Simulation summary

β-Ga2O3 (space group C2/m), C on Ga's site, tetrahedral Ga site, charge +1, C relaxed off the site, no free-carrier scattering, 1e20 defects/cm³
functional: PBEsol (partly with r²SCAN force constants) + T-matrix and Boltzmann transport
remark: the same calculation in r2SCAN missed its lab check on dopants that give free carriers; the defect's scattering is probably a little low; the longest shear waves are probably too slow
mean phonon-defect scattering rate from the force-constant change alone (1 THz): 0.89 ns⁻¹

zinc-blende aluminium arsenide (space group #216), C_{Al} defect, neutral charge state, 1 unpaired electron, defect concentration 1 × 10²⁰ cm⁻³
functional: PBEsol (partly with r²SCAN force constants) + T-matrix and Boltzmann transport
remark: the same calculation in r2SCAN missed its lab check; leaves out scattering by the defect's spin or reorientation; the change in the bonds probably reaches beyond the atoms calculated; from a small supercell, whose images affect the defect strongly
mean phonon-defect scattering rate from the force-constant change alone (0.5 THz): 0.011 ns⁻¹
mean phonon-defect scattering rate from the force-constant change alone (1 THz): 0.20 ns⁻¹
mean phonon-defect scattering rate from the force-constant change alone (1.5 THz): 1.5 ns⁻¹
mean phonon-defect scattering rate from the force-constant change alone (2 THz): 9.5 ns⁻¹
mean phonon-defect scattering rate from the force-constant change alone (3 THz): 61 ns⁻¹
mean phonon-defect scattering rate from the force-constant change alone (4 THz): 49 ns⁻¹

3C-carborundum, Mo_{C} defect, off-centre Mo configuration, q = +2, n_def = 1 × 10^20 cm^-3, phonon–electron scattering omitted
functional: HSE06 (partly with r²SCAN force constants) + T-matrix and Boltzmann transport
remark: the same calculation in r2SCAN missed its lab check on dopants that give free carriers; the defect's scattering is probably a little low; from a small supercell, whose images affect the defect strongly
mean phonon-defect scattering rate from the force-constant change alone (2 THz): 0.51 ns⁻¹
mean phonon-defect scattering rate from the force-constant change alone (3 THz): 3.9 ns⁻¹
mean phonon-defect scattering rate from the force-constant change alone (4 THz): 34 ns⁻¹
mean phonon-defect scattering rate from the force-constant change alone (6 THz): 140 ns⁻¹
mean phonon-defect scattering rate from the force-constant change alone (8 THz): 160 ns⁻¹
mean phonon-defect scattering rate from the force-constant change alone (12 THz): 130 ns⁻¹

ZB gallium(III) arsenide, Ti_{Ga} defect, +1 charge state, 1 × 10²⁰ defects per cm³, excluding phonon scattering by free carriers
functional: HSE06 (partly with r²SCAN force constants) + T-matrix and Boltzmann transport
remark: the same calculation in r2SCAN missed its lab check on dopants that give free carriers; the defect's scattering is probably a little low; from a small supercell, whose images affect the defect strongly
mean phonon-defect scattering rate from the force-constant change alone (0.5 THz): 0.052 ns⁻¹
mean phonon-defect scattering rate from the force-constant change alone (1 THz): 1.1 ns⁻¹
mean phonon-defect scattering rate from the force-constant change alone (1.5 THz): 8.1 ns⁻¹
mean phonon-defect scattering rate from the force-constant change alone (2 THz): 41 ns⁻¹
mean phonon-defect scattering rate from the force-constant change alone (3 THz): 38 ns⁻¹
mean phonon-defect scattering rate from the force-constant change alone (4 THz): 6.2 ns⁻¹

ZnInGaO₄ (IGZO) (space group #160), Ge_{In} defect, ordered cell, defect charge +1, defect density 1e20 cm⁻³, scattering by free carriers not included
functional: PBEsol (partly with r²SCAN force constants) + T-matrix and Boltzmann transport
remark: the same calculation in r2SCAN missed its lab check on dopants that give free carriers; the defect's scattering is probably a little low; the real, disordered material conducts heat much less well
mean phonon-defect scattering rate from the force-constant change alone (0.5 THz): 0.0066 ns⁻¹
mean phonon-defect scattering rate from the force-constant change alone (1 THz): 0.089 ns⁻¹
mean phonon-defect scattering rate from the force-constant change alone (1.5 THz): 0.41 ns⁻¹
mean phonon-defect scattering rate from the force-constant change alone (2 THz): 1.2 ns⁻¹
mean phonon-defect scattering rate from the force-constant change alone (3 THz): 21 ns⁻¹
mean phonon-defect scattering rate from the force-constant change alone (4 THz): 41 ns⁻¹

B4 zinc(II) oxide, As_{Zn} defect, +3 charge state, 1 × 10²⁰ defects per cm³, excluding phonon scattering by free carriers
functional: HSE06 (partly with r²SCAN force constants) + T-matrix and Boltzmann transport
remark: the same calculation in r2SCAN missed its lab check on dopants that give free carriers; the defect's scattering is probably a little low; the longest shear waves are probably too slow
mean phonon-defect scattering rate from the force-constant change alone (0.5 THz): 0.051 ns⁻¹
mean phonon-defect scattering rate from the force-constant change alone (1 THz): 0.85 ns⁻¹

zinc-blende indium(III) arsenide, N_{As} defect, electrically neutral, 1x10^20 defects/cc
functional: PBEsol (partly with r²SCAN force constants) + T-matrix and Boltzmann transport
remark: the same calculation in r2SCAN missed its lab check; the host's gap nearly or wholly closes in this functional
mean phonon-defect scattering rate from the force-constant change alone (0.5 THz): 0.016 ns⁻¹
mean phonon-defect scattering rate from the force-constant change alone (1 THz): 1.5 ns⁻¹
mean phonon-defect scattering rate from the force-constant change alone (1.5 THz): 43 ns⁻¹
mean phonon-defect scattering rate from the force-constant change alone (2 THz): 64 ns⁻¹

C (carbon) (space group #227), substitutional vanadium, q = -1, S = 2/2, without phonon–carrier scattering, n_def = 1×10²⁰ cm⁻³
functional: HSE06 (partly with r²SCAN force constants) + T-matrix and Boltzmann transport
remark: the same calculation in r2SCAN missed its lab check on dopants that give free carriers; leaves out scattering by the defect's spin or reorientation; from a small supercell, whose images affect the defect strongly
mean phonon-defect scattering rate from the force-constant change alone (4 THz): 0.61 ns⁻¹
mean phonon-defect scattering rate from the force-constant change alone (6 THz): 3.6 ns⁻¹
mean phonon-defect scattering rate from the force-constant change alone (8 THz): 17 ns⁻¹
mean phonon-defect scattering rate from the force-constant change alone (12 THz): 340 ns⁻¹
mean phonon-defect scattering rate from the force-constant change alone (16 THz): 180 ns⁻¹
mean phonon-defect scattering rate from the force-constant change alone (24 THz): 120 ns⁻¹

α-Al2O3 (space group R-3c), Br on O's site, charge +1, no free-carrier scattering, 1e20 defects/cm³
functional: r²SCAN + T-matrix and Boltzmann transport
remark: this method missed its lab check on dopants that give free carriers; the defect's scattering is probably a little low
mean phonon-defect scattering rate from the force-constant change alone (2 THz): 0.51 ns⁻¹
mean phonon-defect scattering rate from the force-constant change alone (3 THz): 3.0 ns⁻¹
mean phonon-defect scattering rate from the force-constant change alone (4 THz): 12 ns⁻¹
mean phonon-defect scattering rate from the force-constant change alone (6 THz): 180 ns⁻¹
mean phonon-defect scattering rate from the force-constant change alone (8 THz): 170 ns⁻¹
mean phonon-defect scattering rate from the force-constant change alone (12 THz): 180 ns⁻¹

bixbyite indium sesquioxide (space group #206), Mo_{In} defect, 1 × 10²⁰ cm⁻³ defects in the +3 charge state on C2 indium sites, excluding phonon scattering by free carriers
functional: r²SCAN + T-matrix and Boltzmann transport
remark: this method missed its lab check on dopants that give free carriers; the defect's scattering is probably a little low
mean phonon-defect scattering rate from the force-constant change alone (0.5 THz): 0.077 ns⁻¹
mean phonon-defect scattering rate from the force-constant change alone (1 THz): 1.1 ns⁻¹
mean phonon-defect scattering rate from the force-constant change alone (1.5 THz): 5.7 ns⁻¹
mean phonon-defect scattering rate from the force-constant change alone (2 THz): 22 ns⁻¹
mean phonon-defect scattering rate from the force-constant change alone (3 THz): 110 ns⁻¹
mean phonon-defect scattering rate from the force-constant change alone (4 THz): 120 ns⁻¹

B3 aluminium phosphide, S_{P} defect, +1 charge state, 1 × 10²⁰ defects per cm³, excluding phonon scattering by free carriers
functional: PBEsol (partly with r²SCAN force constants) + T-matrix and Boltzmann transport
remark: the same calculation in r2SCAN missed its lab check on dopants that give free carriers; the defect's scattering is probably a little low
mean phonon-defect scattering rate from the force-constant change alone (1 THz): 0.0032 ns⁻¹
mean phonon-defect scattering rate from the force-constant change alone (1.5 THz): 0.019 ns⁻¹
mean phonon-defect scattering rate from the force-constant change alone (2 THz): 0.080 ns⁻¹
mean phonon-defect scattering rate from the force-constant change alone (3 THz): 1.4 ns⁻¹
mean phonon-defect scattering rate from the force-constant change alone (4 THz): 7.5 ns⁻¹
mean phonon-defect scattering rate from the force-constant change alone (6 THz): 4.5 ns⁻¹

wurtzite InN (space group P63mc), P on N's site, neutral, 1e20 defects/cm³
functional: PBEsol (partly with r²SCAN force constants) + T-matrix and Boltzmann transport
remark: the same calculation in r2SCAN missed its lab check; the host's gap nearly or wholly closes in this functional
mean phonon-defect scattering rate from the force-constant change alone (0.5 THz): 0.012 ns⁻¹
mean phonon-defect scattering rate from the force-constant change alone (1 THz): 0.29 ns⁻¹
mean phonon-defect scattering rate from the force-constant change alone (1.5 THz): 3.0 ns⁻¹
mean phonon-defect scattering rate from the force-constant change alone (2 THz): 38 ns⁻¹
mean phonon-defect scattering rate from the force-constant change alone (3 THz): 44 ns⁻¹
mean phonon-defect scattering rate from the force-constant change alone (4 THz): 32 ns⁻¹

wurtzite gallium(III) nitride (space group #186), Fe_{Ga} defect, q = +1, S = 4/2, without phonon–carrier scattering, n_def = 1×10²⁰ cm⁻³
functional: PBEsol (partly with r²SCAN force constants) + T-matrix and Boltzmann transport
remark: the same calculation in r2SCAN missed its lab check on dopants that give free carriers; the defect's scattering is probably a little low; leaves out scattering by the defect's spin or reorientation; from a small supercell, whose images affect the defect strongly; sensitive to a small gap between the defect's levels
mean phonon-defect scattering rate from the force-constant change alone (1 THz): 0.25 ns⁻¹
mean phonon-defect scattering rate from the force-constant change alone (1.5 THz): 1.4 ns⁻¹
mean phonon-defect scattering rate from the force-constant change alone (2 THz): 4.5 ns⁻¹
mean phonon-defect scattering rate from the force-constant change alone (3 THz): 22 ns⁻¹
mean phonon-defect scattering rate from the force-constant change alone (4 THz): 52 ns⁻¹
mean phonon-defect scattering rate from the force-constant change alone (6 THz): 45 ns⁻¹

MgO (space group Fm-3m), Na on Mg's site, charge -1, no free-carrier scattering, 1e20 defects/cm³
functional: r²SCAN + T-matrix and Boltzmann transport
remark: this method missed its lab check on dopants that give free carriers; the defect's scattering is probably a little low
mean phonon-defect scattering rate from the force-constant change alone (2 THz): 0.052 ns⁻¹
mean phonon-defect scattering rate from the force-constant change alone (3 THz): 0.30 ns⁻¹
mean phonon-defect scattering rate from the force-constant change alone (4 THz): 0.98 ns⁻¹
mean phonon-defect scattering rate from the force-constant change alone (6 THz): 5.3 ns⁻¹
mean phonon-defect scattering rate from the force-constant change alone (8 THz): 37 ns⁻¹
mean phonon-defect scattering rate from the force-constant change alone (12 THz): 82 ns⁻¹

ZB indium(III) phosphide, F_{P} defect, off-centre F configuration, q = +2, n_def = 1 × 10^20 cm^-3, phonon–electron scattering omitted
functional: HSE06 (partly with r²SCAN force constants) + T-matrix and Boltzmann transport
remark: the same calculation in r2SCAN missed its lab check on dopants that give free carriers; the defect's scattering is probably a little low; rough, as a distortion around the defect is nearly unstable
mean phonon-defect scattering rate from the force-constant change alone (0.5 THz): 0.45 ns⁻¹
mean phonon-defect scattering rate from the force-constant change alone (1 THz): 23 ns⁻¹
mean phonon-defect scattering rate from the force-constant change alone (1.5 THz): 98 ns⁻¹
mean phonon-defect scattering rate from the force-constant change alone (2 THz): 65 ns⁻¹
mean phonon-defect scattering rate from the force-constant change alone (3 THz): 73 ns⁻¹

w-aluminium nitride, Ir_{Al} defect, +2 charge state, 1 × 10²⁰ defects per cm³, excluding phonon scattering by free carriers
functional: r²SCAN + T-matrix and Boltzmann transport
remark: this method missed its lab check on dopants that give free carriers; the defect's scattering is probably a little low
mean phonon-defect scattering rate from the force-constant change alone (2 THz): 0.53 ns⁻¹
mean phonon-defect scattering rate from the force-constant change alone (3 THz): 3.8 ns⁻¹
mean phonon-defect scattering rate from the force-constant change alone (4 THz): 26 ns⁻¹
mean phonon-defect scattering rate from the force-constant change alone (6 THz): 70 ns⁻¹
mean phonon-defect scattering rate from the force-constant change alone (8 THz): 98 ns⁻¹
mean phonon-defect scattering rate from the force-constant change alone (12 THz): 90 ns⁻¹

zinc-blende boron monoarsenide, C_{B} defect, +1 charge state, 1 × 10²⁰ defects per cm³, excluding phonon scattering by free carriers
functional: HSE06 (partly with r²SCAN force constants) + T-matrix and Boltzmann transport
remark: the same calculation in r2SCAN missed its lab check on dopants that give free carriers
mean phonon-defect scattering rate from the force-constant change alone (1.5 THz): 0.0044 ns⁻¹
mean phonon-defect scattering rate from the force-constant change alone (2 THz): 0.017 ns⁻¹
mean phonon-defect scattering rate from the force-constant change alone (3 THz): 0.13 ns⁻¹
mean phonon-defect scattering rate from the force-constant change alone (4 THz): 0.76 ns⁻¹
mean phonon-defect scattering rate from the force-constant change alone (6 THz): 5.8 ns⁻¹
mean phonon-defect scattering rate from the force-constant change alone (8 THz): 5.0 ns⁻¹

diamond cubic elemental silicon, Hᵢ defect, -1 charge state, 1 × 10²⁰ defects per cm³, excluding phonon scattering by free carriers
functional: r²SCAN + T-matrix and Boltzmann transport
remark: this method missed its lab check on dopants that give free carriers
mean phonon-defect scattering rate from the force-constant change alone (1 THz): 0.020 ns⁻¹
mean phonon-defect scattering rate from the force-constant change alone (1.5 THz): 0.11 ns⁻¹
mean phonon-defect scattering rate from the force-constant change alone (2 THz): 0.41 ns⁻¹
mean phonon-defect scattering rate from the force-constant change alone (3 THz): 8.3 ns⁻¹
mean phonon-defect scattering rate from the force-constant change alone (4 THz): 85 ns⁻¹
mean phonon-defect scattering rate from the force-constant change alone (6 THz): 45 ns⁻¹

zinc-blende boron monophosphide (space group #216), Cr_{B} defect, neutral defect with 3 unpaired electrons, concentration 1 × 10²⁰ cm⁻³
functional: HSE06 (partly with r²SCAN force constants) + T-matrix and Boltzmann transport
remark: the same calculation in r2SCAN missed its lab check; leaves out scattering by the defect's spin or reorientation; rough, as its electronic state depends on the k-points; rough, as an atom is too loosely held to be harmonic
mean phonon-defect scattering rate from the force-constant change alone (1.5 THz): 670 ns⁻¹
mean phonon-defect scattering rate from the force-constant change alone (2 THz): 90 ns⁻¹
mean phonon-defect scattering rate from the force-constant change alone (3 THz): 43 ns⁻¹
mean phonon-defect scattering rate from the force-constant change alone (4 THz): 38 ns⁻¹
mean phonon-defect scattering rate from the force-constant change alone (6 THz): 170 ns⁻¹
mean phonon-defect scattering rate from the force-constant change alone (8 THz): 170 ns⁻¹

monoclinic zirconium oxide, Al_{Zr} defect, -1 charge state, 1 × 10²⁰ defects per cm³, excluding phonon scattering by free carriers
functional: PBEsol (partly with r²SCAN force constants) + T-matrix and Boltzmann transport
remark: the same calculation in r2SCAN missed its lab check on dopants that give free carriers; the defect's scattering is probably a little low; the host's anharmonic force constants fit less well than usual
mean phonon-defect scattering rate from the force-constant change alone (1.5 THz): 2.3 ns⁻¹
mean phonon-defect scattering rate from the force-constant change alone (2 THz): 8.6 ns⁻¹
mean phonon-defect scattering rate from the force-constant change alone (3 THz): 100 ns⁻¹
mean phonon-defect scattering rate from the force-constant change alone (4 THz): 110 ns⁻¹
mean phonon-defect scattering rate from the force-constant change alone (6 THz): 97 ns⁻¹
mean phonon-defect scattering rate from the force-constant change alone (8 THz): 140 ns⁻¹